Calculated properties

Crystal; Space group; Case; Method; Electron affinity [eV]
GeBi₂S₄; #166; isolated sheet, 1-layer; rVV10; 5.33